{"formula": "hydroxylated α-cristobalite SiO₂(101) (single silanols, 4.9 OH/nm²)", "case": "C atom (in C6H19HfN4; bonded to 3 H and C; one of 2 alike) of the adsorbed product of the step O-Hf(NEtMe)3* + N2H4 → O-Hf(NEtMe)2(NHNH2)* + HNEtMe (earlier: Hf(NEtMe)4 binds at O-H and loses NEtMe as HNEtMe), coverage 0.61 per nm²", "xc": "r2SCAN ΔSCF on r2SCAN+rVV10 geometries", "remark": "its lab check passed, but had no case like this; the product may have lower forms", "C 1s BE (vs. E_vac of the adsorbate-free surface, one-point calibration to experiment) [eV]": 289.94}